Formula  Symmetry  Method  Formation energy [eV/atom]
tetragonal NaCsO  #129  HSE06  -1.02
NaCaMnO4  Fdd2  r2SCAN  -2.28